DFT results

According to TASK, monoclinic ordered WSe0.5Te1.5 (space group Cm, no. 8) has a computed largest spacing between adjacent energy levels near the Fermi level of 1.163 eV and a computed E_LUMO − E_HOMO of 1.163 eV.